Calculated properties

ωB97M-V//r2SCAN+rVV10 run on amorphous SiO₂ film surface with an areal OH density of 4.1/nm², reaction O-H* + Hf(MeCp)2Me2 → O-Hf(MeCp)2Me* + CH4 (Hf(MeCp)2Me2 = dimethylbis(methylcyclopentadienyl)hafnium), 1.45 nm² surface unit cell (remark: r2SCAN+rVV10 missed its lab check on barriers; one patch of a glass that a learned potential made; the slab has a lower form) finished: E_TS − E_IS, with the adsorbed state as initial state (IS) = 0.65 eV, ΔE_TS (vs. separated reactants) = -0.46 eV
r2SCAN+rVV10 run on Si(111), with one H on each top Si atom, etch step (*Si)SiH2F + H2O(g) → *SiH + SiH2F(OH)(g) (H2O breaking the last Si-Si back bond), 1.15 nm² cell (remark: this method missed its lab check on barriers) finished: E(TS) − E(adsorbed reactants) = 1.16 eV, transition state energy E_TS referenced to the free reactants = 0.94 eV, E_a,rev (from adsorbed products) = 2.00 eV, ΔE_overall (maximum of later-state minus earlier-state energy, incl. desorption) = 1.16 eV
HSE06-D3(BJ)//r2SCAN+rVV10 run on H-terminated Si₀.₅Ge₀.₅(100)-(2×1) (one H per dimer atom), reaction Si-H* + AsH3 → Si-AsH2* + H2, 1.22 nm² surface unit cell (remark: r2SCAN+rVV10 missed its lab check on barriers; one random arrangement of the alloy) finished: E_TS − E_IS, with the adsorbed state as initial state (IS) = 2.09 eV, ΔE_TS (vs. separated reactants) = 1.73 eV
optB88-vdW//r2SCAN+rVV10 run on β-Si₃N₄(0001) with 6.0 × 10¹⁴ cm⁻² OH and 6.0 × 10¹⁴ cm⁻² NH, reaction O-H* + HfCp2Cl2 → O-Hf(C5H5)Cl2* + CpH (HfCp2Cl2 = dichlorobis(cyclopentadienyl)hafnium), 1.50 nm² surface unit cell (remark: r2SCAN+rVV10 missed its lab check on barriers; the slab has a lower form) finished: E_TS − E_IS, with the adsorbed state as initial state (IS) = 1.59 eV, ΔE_TS (vs. separated reactants) = 0.70 eV